First-principles data

With PBEsol ΔSCF on r2SCAN+rVV10 geometries, we obtain for an O atom (bonded to C, and to 2 Mo of the surface) of intact adsorbed RuCpEt(CO)2 on Mo(110) with half a monolayer of O adsorbed at three-fold hollows in a (2×1) pattern (surface coverage 0.89 nm⁻²) (remark: not checked against measurements) a core-level O 1s binding-energy shift (relative to O bonded to C in gaseous RuCpEt(CO)2, after adding the adsorbate-free surface's work function) of -1.83 eV. With PBEsol ΔSCF on r2SCAN+rVV10 geometries, we obtain for an S atom (in C7H12HfNS; bonded to H and Hf; accepting an H bond from O, donating an H bond to O) of the adsorbed product of the step O-Hf(C5H5)(NMe2)2* + H2S → O-Hf(C5H5)(NMe2)(SH)* + HNMe2 (earlier: HfCp(NMe2)3 binds at O-H and loses NMe2 as HNMe2) on (101) surface of α-cristobalite SiO2 with a single-silanol density of 4.9 nm⁻² (surface coverage 0.61 nm⁻²) (remark: not checked against measurements; the product may have lower forms) a S 2p3/2 core-level shift with respect to S bound to 2 H atoms in gaseous H2S of -2.29 eV. Calculations on 3-atom Ir cluster on the Ru(0001) surface (lowest-energy structure found, unreacted with the surface) with r2SCAN+rVV10 (remark: this method missed its lab check) yield an energy gain per atom on clustering of isolated adatoms (positive if clustering is favourable) of 0.37 eV, an E_(N−1) + E1 − EN (adsorbed clusters and isolated adatom) of 0.69 eV, an excess energy per atom relative to the bulk metal of 1.08 eV and a mean adsorption energy per atom relative to free atoms (positive = exothermic) of 6.50 eV. Calculations on gas-phase CO elimination from FeI2(CO)4⁻ yielding FeI2(CO)3⁻ with ωB97M-V//ωB97X-D3(BJ) (remark: not checked against measurements) yield a fragmentation energy at 0 K of 0.27 eV. With PBEsol + Boltzmann transport with a constant mean free path, we obtain for Rh3Pb2S2 (R-3m) (r2SCAN structure) (remark: not checked against measurements) a transverse orbital magnetoresistance Δρ/ρ at Bλ = 100 T nm (averaged over three axes) of 1.8 %, a transverse orbital magnetoresistance Δρ/ρ at Bλ = 1000 T nm (averaged over three axes) of 44 %, a longitudinal orbital MR ratio [ρ(B) − ρ(0)]/ρ(0) at Bℓ = 100 T nm, three-axis mean of 1.3 % and a longitudinal orbital MR ratio [ρ(B) − ρ(0)]/ρ(0) at Bℓ = 1000 T nm, three-axis mean of 29 %. Calculations on gaseous ZnH(NHtBu) (name: (tert-butylamido)hydridozinc) with binary-encounter-Bethe (BEB) theory on Hartree-Fock orbitals with an ωB97M-V threshold (remark: not checked against measurements) yield a peak electron-impact total ionization cross section (TICS) of 16.1 Å² and an electron energy at the ionization cross section maximum of 78 eV. Calculations on the gas-phase dissociative ionization e⁻ + GeMe(NMe2) → Ge(NMe2) + CH3⁺ + 2 e⁻ with PBE0-D3(BJ)//ωB97X-D3(BJ) (remark: not checked against measurements) yield a thermochemical reaction threshold ΔE(0 K) of 12.63 eV. With r2SCAN+rVV10, we obtain for a rutile TiO2 supercell (8 formula units) containing 1 oxygen vacancy and 2 Sc substituting for Ti (most stable configuration found, (001)-oriented film, +2% in-plane biaxial strain, Imm2 symmetry) (remark: not checked against measurements) an effective number of neighbours coordinating scandium of 5.9, a maximum displacement of scandium atoms from their ideal sites of 0.12 angstrom and a maximum displacement of oxygen atoms from their ideal sites of 0.15 angstrom.